First-principles data

hydroxylated hexagonal La2O3(0001), with 10.0 OH per nm², reaction [C4H9S]* + MoO2Cl2 → Cl* + [C4H9S]MoO2Cl at a full inhibitor layer of butanethiol (bound by BuSH + OH* → C4H9S* + H2O; 5.8 per nm²), 1.20 nm² cell by optB88-vdW//r²SCAN+rVV10 (remark: not checked against measurements; in the adsorbed product the ligand only bridges to the surface; other bonds change too; the slab has a lower form; the surface has many forms, and lower ones may exist) → final-state energy with products adsorbed, relative to reactants at infinite separation 0.69 eV
TiN(111) capped by 1 ML O in the next-layer N positions, with one in three O bearing H, reaction O-H* + Hf(MeCp)2Me(OMe) → O-Hf(MeCp)2(OMe)* + CH4 (Hf(MeCp)2Me(OMe) = methoxo(methyl)bis(methylcyclopentadienyl)hafnium), 1.62 nm² surface unit cell by RPBE//r²SCAN+rVV10 (remark: not checked against measurements) → final-state energy with products adsorbed, relative to reactants at infinite separation 0.16 eV, ΔE, separated reactants → separated products 0.07 eV, ΔE_des (gaseous product) -0.09 eV
a-HfO₂ with an OH site density of 6.7 sites/nm², reaction O-H* + Hf(NO3)4 → O-Hf(NO3)3* + HNO3 at a full inhibitor layer of acetic acid (bound by AcOH + OH* → C2H3O2* + H2O; 6.7 per nm²), less one molecule per cell,, 1.19 nm² surface unit cell by ωB97M-V//r²SCAN+rVV10 (remark: not checked against measurements; a surface atom is drawn up, over an unknown barrier; one patch of a glass that a learned potential made) → final-state energy with products adsorbed, relative to reactants at infinite separation -0.85 eV, ΔE, separated reactants → separated products -0.34 eV
Ru (0001), bare, reaction [C6H17N2Si]* + Ru(acac)2(CO)2 → [C6H17N2Si]Ru(acac)2(CO)* + CO (Ru(acac)2(CO)2 = bis(acetylacetonato)dicarbonylruthenium) at a full inhibitor layer of bis(dimethylamino)dimethylsilane (bound by SiMe2(NMe2)2 → SiC6H17N2* + ½ H2; 1.9 per nm²), 1.57 nm² surface unit cell by r²SCAN+rVV10 (remark: not checked against measurements) → final-state energy with products adsorbed, relative to reactants at infinite separation 0.37 eV, ΔE, separated reactants → separated products 0.65 eV
a-Ta₂O₅ with an OH site density of 4.7 sites/nm², reaction O-H* + MoCp2H2 → O-MoH(C5H5)2* + H2 (MoCp2H2 = bis(cyclopentadienyl)dihydridomolybdenum), 1.27 nm² surface unit cell by ωB97M-V//r²SCAN+rVV10 (remark: not checked against measurements; a structure isn't fully relaxed; one patch of a glass that a learned potential made; the slab has a lower form) → final-state energy with products adsorbed, relative to reactants at infinite separation -1.17 eV, ΔE, separated reactants → separated products -1.08 eV, ΔE_des (gaseous product) 0.09 eV
distorted bare cubic TaN(100) surface, reaction HfCp2Cl2 → Hf(C5H5)2Cl* + Cl* (HfCp2Cl2 = dichlorobis(cyclopentadienyl)hafnium), 1.54 nm² surface unit cell by rev-vdW-DF2//r²SCAN+rVV10 (remark: not checked against measurements; a structure isn't fully relaxed; its electronic state is in doubt; the ideal slab's distortion is peculiar to this cell) → final-state energy with products adsorbed, relative to reactants at infinite separation -2.39 eV
a-SiO₂ with an OH site density of 4.1 sites/nm², reaction O-H* + Mn(EtCp)2 → O-Mn(EtCp)* + EtCpH (Mn(EtCp)2 = bis(ethylcyclopentadienyl)manganese), 1.45 nm² surface unit cell by HSE06-D3(BJ)//r²SCAN+rVV10 (remark: not checked against measurements; one patch of a glass that a learned potential made; the gas's spin state is unsure; the slab has a lower form) → final-state energy with products adsorbed, relative to reactants at infinite separation -1.80 eV, ΔE, separated reactants → separated products -0.49 eV, net reaction energy with reactants and products at infinite separation and the surface annealed -0.88 eV
a-Al₂O₃ with an OH site density of 7.2 sites/nm², reaction O-H* + WOCl4 → O-WOCl3* + HCl at a full inhibitor layer of aniline (bound by aniline + OH* → C6H6N* + H2O; 4.5 per nm²), less one molecule per cell,, 1.11 nm² surface unit cell by HSE06-D3(BJ)//r²SCAN+rVV10 (remark: not checked against measurements; one patch of a glass that a learned potential made; the slab has a lower form) → ΔE, separated reactants → separated products 0.88 eV
W (110), bare, reaction C3H7O* → C3H7* + O* at a full inhibitor layer of isopropanol (bound by iPrOH → C3H7O* + ½ H2; 4.0 per nm²), 1.48 nm² surface unit cell by rev-vdW-DF2//r²SCAN+rVV10 (remark: r2SCAN+rVV10 missed its lab check on layers' densities and losses; the products may lie far above their lowest places) → reaction energy to the adsorbed products -0.67 eV
Mo (110), bare, reaction C4H7O* + H2 → C4H8O + H* at a full inhibitor layer of butanoic acid (bound by nPrCOOH → C4H7O* + O* + ½ H2; 3.9 per nm²), 1.54 nm² surface unit cell by rev-vdW-DF2//r²SCAN+rVV10 (remark: r2SCAN+rVV10 missed its lab check on layers' densities and losses) → final-state energy with products adsorbed, relative to reactants at infinite separation -0.26 eV, ΔE, separated reactants → separated products 1.28 eV, net reaction energy with reactants and products at infinite separation and the surface annealed 1.08 eV, ΔE_des (gaseous product) 1.54 eV
bare β-Mo2N(001), reaction SiMe3(NMe2) → C5H14NSi* + H* (by C-H scission, on the surface's metal atoms; SiMe3(NMe2) = (dimethylamino)trimethylsilane), 1.44 nm² surface unit cell by RPBE//r²SCAN+rVV10 (remark: not checked against measurements; its electronic state is in doubt; r2SCAN+rVV10's magnetism here may be an artefact; the slab has a lower form) → final-state energy with products adsorbed, relative to reactants at infinite separation 0.23 eV
amorphous MoO₃ with 4.1 × 10¹⁴ OH/cm² (model of Mo native oxide), reaction C6H11* + H2O → C6H12O + H* at a full inhibitor layer of 3-hexyne (bound by hexyne + H* → C6H11*; 2.7 per nm²), 1.46 nm² surface unit cell by optB88-vdW//r²SCAN+rVV10 (remark: r2SCAN+rVV10 missed its lab check on layers' densities and losses; one patch of a glass that a learned potential made) → ΔE, separated reactants → separated products 0.80 eV
dimerized Si(100)-(2×1) slab bearing one NH₂ per dimer along one side of the row and one H per dimer along the other, reaction N-H* + Hf(NEtMe)4 → N-Hf(NEtMe)3* + HNEtMe (Hf(NEtMe)4 = tetrakis(ethylmethylamido)hafnium), 1.18 nm² surface unit cell by rev-vdW-DF2//r²SCAN+rVV10 (remark: not checked against measurements) → final-state energy with products adsorbed, relative to reactants at infinite separation -1.12 eV, ΔE, separated reactants → separated products -0.54 eV, ΔE_des (gaseous product) 0.58 eV
NiSi(010) without adsorbates, in the Pnma convention that takes b as the shortest axis, reaction Hf(NMe2)4 → Hf(NMe2)3* + NMe2* (with further changes of bonds; Hf(NMe2)4 = tetrakis(dimethylamido)hafnium), 1.13 nm² surface unit cell by r²SCAN+rVV10 (remark: not checked against measurements; other bonds change too; the slab has a lower form) → final-state energy with products adsorbed, relative to reactants at infinite separation -4.05 eV
Cu2O(100) with 5.6 bridging OH per nm² (a model of copper's native oxide), carrying the product of O-H* + Ru(EtCp)(NC4H4) → O-Ru(EtCp)* + pyrrole, reaction Ru(EtCp)* + H2 → RuH* + EtCpH, 1.43 nm² surface unit cell by optB88-vdW//r²SCAN+rVV10 (remark: not checked against measurements; the precursor's own reaction is doubtful) → final-state energy with products adsorbed, relative to reactants at infinite separation 0.31 eV, ΔE, separated reactants → separated products 2.91 eV, ΔE_des (gaseous product) 2.59 eV
hydroxylated monoclinic ZrO2(-111), with 4.5 bridging OH per nm², reaction Ru(acac)2(CO)2 → Ru(acac)(CO)2* + acac* (Ru(acac)2(CO)2 = bis(acetylacetonato)dicarbonylruthenium), 1.33 nm² cell by r²SCAN+rVV10 (remark: not checked against measurements) → ΔEr for forming the adsorbed products from the non-interacting reactants, with the surface annealed -2.21 eV
disordered RuO2 layer on Ru(0001), with 3.8 OH per nm² (a model of ruthenium's native oxide), reaction [C4H9S]* + Ru(EtCp)2 → EtCp* + [C4H9S]Ru(EtCp) (Ru(EtCp)2 = bis(ethylcyclopentadienyl)ruthenium) at a full inhibitor layer of butanethiol (bound by BuSH + OH* → C4H9S* + H2O; 3.8 per nm²), less one molecule per cell,, 1.57 nm² cell by optB88-vdW//r²SCAN+rVV10 (remark: not checked against measurements; its electronic state is in doubt; one patch of a glass that a learned potential made; the reference layer relaxed to a lower form) → ΔE, separated reactants → separated products 3.14 eV
wurtzite CoO(0001) with 5.7 bridging OH per nm² (a model of cobalt's native oxide), carrying the product of O-H* + Mo(NMe2)4 → O-Mo(NMe2)3* + HNMe2, reaction Mo(NMe2)3* + H2 → MoH(NMe2)2* + HNMe2, 1.40 nm² cell by r²SCAN+rVV10 (remark: not checked against measurements; its electronic state is in doubt; the precursor's own reaction is doubtful; the reference surface relaxed to a lower form) → ΔE, separated reactants → separated products 0.50 eV
bare tetragonal W2N(001), of the β-Mo2N type, reaction Ru(EtCp)2 → C14H17Ru* + H* (by C-H scission, on the surface's metal atoms; Ru(EtCp)2 = bis(ethylcyclopentadienyl)ruthenium) at a full inhibitor layer of (dimethylamino)trimethylsilane (bound by SiMe3(NMe2) → SiC5H14N* + ½ H2; 2.0 per nm²), 1.46 nm² cell by optB88-vdW//r²SCAN+rVV10 (remark: not checked against measurements; its electronic state is in doubt; the slab has a lower form) → final-state energy with products adsorbed, relative to reactants at infinite separation 0.21 eV
Si0.5Ge0.5(100), with OH on each dimer's Si and H on its Ge, on alternate sides of the row, reaction MoO2Cl2 → MoO2Cl* + Cl* (opening one of the surface's Si-Ge bonds), 1.22 nm² cell by r²SCAN+rVV10 (remark: not checked against measurements; a structure isn't fully relaxed; its electronic state is in doubt; one random arrangement of the alloy; other bonds change too) → final-state energy with products adsorbed, relative to reactants at infinite separation -0.83 eV
bare C54-TiSi2(001), reaction C5H4N* + H2 → pyridine + H* at a full inhibitor layer of pyridine (bound by pyridine → C5H4N* + H*; 3.8 per nm²), 1.57 nm² cell by r²SCAN+rVV10 (remark: this method missed its lab check on layers' densities and losses; other bonds change too; the slab has a lower form) → final-state energy with products adsorbed, relative to reactants at infinite separation 0.50 eV, ΔE, separated reactants → separated products 1.83 eV, ΔE_des (gaseous product) 1.33 eV
Cu (100), bare, reaction MoCl5 → MoCl4* + Cl*, 1.01 nm² surface unit cell by optB88-vdW//r²SCAN+rVV10 (remark: not checked against measurements) → final-state energy with products adsorbed, relative to reactants at infinite separation -3.47 eV
amorphous WO₃ with 4.1 OH/nm² (model of the native oxide on W), reaction C2H3O2* + H2 → AcOH + H* at a full inhibitor layer of acetic acid (bound by AcOH + OH* → C2H3O2* + H2O; 3.4 per nm²), 1.46 nm² surface unit cell by r²SCAN+rVV10 (remark: this method missed its lab check on layers' densities and losses; one patch of a glass that a learned potential made; other bonds change too; the reference surface relaxed to a lower form) → ΔE, separated reactants → separated products 0.92 eV
Co (0001), bare, reaction CCTBA → C12H9Co2O6* + H* (by C-H scission; CCTBA = dicobalt hexacarbonyl tert-butylacetylene), 1.47 nm² surface unit cell by optB88-vdW//r²SCAN+rVV10 (remark: not checked against measurements) → final-state energy with products adsorbed, relative to reactants at infinite separation -4.45 eV